Calculated properties

We ran DFT-PBEsol on an anatase TiO₂ supercell of 8 formula units with 2 La and 1 W substituting for Ti (most stable configuration found, fully relaxed cell, P1 symmetry, ideal anatase axes with a ≤ b) (remark: not checked against measurements; the anatase cell is probably only metastable; the anatase cell is partly reconstructed; includes local shifts around the defects) and found that its average polar shift of Ti in the a direction is 0.015 angstrom, its mean Ti polar displacement along the b axis is 0.185 angstrom, its c component of the average Ti polar displacement is 0.050 angstrom and its polarization P from ionic displacements and formal charges is 9.5 μC cm⁻².

We ran r2SCAN+rVV10 on La/Al co-doped SrTiO₃ perovskite (1 La replacing Sr and 1 Al replacing Ti per 4 f.u.) (lowest-energy arrangement identified, (001) epitaxial film, biaxial misfit strain +1%, P1, apc ≤ bpc) (remark: not checked against measurements; for one orientation of the dopants; omits the quantum motion that keeps real SrTiO3 non-polar; includes local shifts around the defects) and found that its average polar shift of Ti in the a direction is 0.028 angstrom, its mean Ti polar displacement along the b axis is 0.006 angstrom and its c component of the average Ti polar displacement is 0.007 angstrom.

We ran DFT (LDA) on rutile TiO₂ with 1 Ti replaced by Mg and 1 oxygen vacancy in a supercell of 8 formula units (lowest-energy configuration found, (110) film under -2% biaxial strain, space group Cm, ideal rutile axes with a ≤ b) (remark: not checked against measurements; for one orientation of the dopants; undoped rutile TiO2 comes out much too soft; includes local shifts around the defects) and found that its average polar shift of Ti in the a direction is 0.007 angstrom, its mean Ti polar displacement along the b axis is 0.007 angstrom and its c component of the average Ti polar displacement is 0.090 angstrom.

When perovskite SrTiO3 with 1 Zr for Ti in 4 formula units ((001) film at -1% biaxial strain, space group P1, pseudocubic axes a ≤ b) is calculated with DFT (LDA) (remark: not checked against measurements; for one orientation of the dopants; omits the quantum motion that keeps real SrTiO3 non-polar; includes local shifts around the defects), the average polar shift of Ti in the a direction is 0.002 angstrom, the mean Ti polar displacement along the b axis is 0.002 angstrom and the c component of the average Ti polar displacement is 0.080 angstrom.

When (In, W) co-doped rutile TiO₂ with 2 In and 1 W on Ti sites in 8 formula units (lowest-energy atomic arrangement found, Imm2 after optimization at zero stress, referred to ideal rutile axes a ≤ b) is calculated with r2SCAN+rVV10 (remark: not checked against measurements; undoped rutile TiO2 comes out much too soft; includes local shifts around the defects), the average polar shift of Ti in the a direction is 0.042 angstrom, the mean Ti polar displacement along the b axis is 0.042 angstrom and the c component of the average Ti polar displacement is 0.000 angstrom.

When an anatase cell of 12 TiO₂ units in which dysprosium replaces 2 of the titanium atoms and 1 oxygen atom is missing (most stable configuration found, fully relaxed cell, P1 symmetry, ideal anatase axes with a ≤ b) is calculated with r2SCAN+rVV10 (remark: not checked against measurements; the anatase cell is partly reconstructed; includes local shifts around the defects), the average polar shift of Ti in the a direction is 0.044 angstrom, the mean Ti polar displacement along the b axis is 0.058 angstrom, the c component of the average Ti polar displacement is 0.110 angstrom and the polarization P from ionic displacements and formal charges is 23.3 μC cm⁻².

When anatase-type TiO₂ doped with 1 Ti-site Sc and 1 O-site F per 8 formula units (lowest arrangement found, stress-free, space group Cmm2, the ideal anatase cell's axes a ≤ b) is calculated with r2SCAN+rVV10 (remark: not checked against measurements; includes local shifts around the defects), the average polar shift of Ti in the a direction is 0.000 angstrom, the mean Ti polar displacement along the b axis is 0.000 angstrom, the c component of the average Ti polar displacement is 0.035 angstrom and the polarization P from ionic displacements and formal charges is 4.3 μC cm⁻².

We ran DFT (LDA) on (Y, V) co-doped rutile TiO₂ with 1 Y and 1 V on Ti sites in 8 formula units (minimum-energy configuration among those examined, no residual stress, sp. gr. Cm, rutile parent-cell axes (a ≤ b)) (remark: not checked against measurements; functionals give different forms of the rutile cell; undoped rutile TiO2 comes out much too soft; includes local shifts around the defects) and found that its average polar shift of Ti in the a direction is 0.001 angstrom, its mean Ti polar displacement along the b axis is 0.001 angstrom and its c component of the average Ti polar displacement is 0.008 angstrom.

We ran DFT-PBEsol on perovskite SrTiO3 with 1 Zr for Ti in 4 formula units ((110) film clamped to the lattice of SrRuO3, space group P1, pseudocubic axes a ≤ b) (remark: not checked against measurements; for one orientation of the dopants; omits the quantum motion that keeps real SrTiO3 non-polar; includes local shifts around the defects) and found that its average polar shift of Ti in the a direction is 0.065 angstrom, its mean Ti polar displacement along the b axis is 0.060 angstrom and its c component of the average Ti polar displacement is 0.058 angstrom.

We ran r2SCAN+rVV10 on an anatase cell of 8 TiO₂ units with gallium replacing 1 of the titanium atoms and 1 H in the interstices (most stable configuration found, fully relaxed cell, P1 symmetry, ideal anatase axes with a ≤ b) (remark: not checked against measurements; includes local shifts around the defects) and found that its average polar shift of Ti in the a direction is 0.020 angstrom, its mean Ti polar displacement along the b axis is 0.012 angstrom, its c component of the average Ti polar displacement is 0.031 angstrom and its polarization P from ionic displacements and formal charges is 4.6 μC cm⁻².

We ran DFT (LDA) on an anatase cell of 8 TiO₂ units with boron replacing 1 of the titanium atoms and 1 H in the interstices (most stable configuration found, fully relaxed cell, P1 symmetry, ideal anatase axes with a ≤ b) (remark: not checked against measurements; includes local shifts around the defects) and found that its average polar shift of Ti in the a direction is 0.012 angstrom, its mean Ti polar displacement along the b axis is 0.007 angstrom and its c component of the average Ti polar displacement is 0.038 angstrom.

We ran r2SCAN+rVV10 on a (110) superlattice of rutile TiO2 and SiO2 (1 and 3 cation planes in turn, stress-free, space group Pmm2, the ideal rutile cell's axes a ≤ b) (remark: not checked against measurements; undoped rutile TiO2 comes out much too soft) and found that its average polar shift of Ti in the a direction is 0.000 angstrom, its mean Ti polar displacement along the b axis is 0.000 angstrom, its c component of the average Ti polar displacement is 0.065 angstrom and its polarization P from ionic displacements and formal charges is 5.4 μC cm⁻².